PBE predicts that rhombohedral lithium silver tantalum oxide LiAgTa2O6 [R32] has a ΔE_f of -2.31 eV per atom.
PBEsol gives orthorhombic Ti4CN3 [Pmmm] a ΔE_f of -1.72 eV per atom.